First-principles data

Hg3As2Cl2 (space group P-1), Se replacing Cl (Se(Cl)), substituted fraction x = 1/10 by HSE06+D3(BJ) (remark: doubtful) => substitutional energy 1.35 eV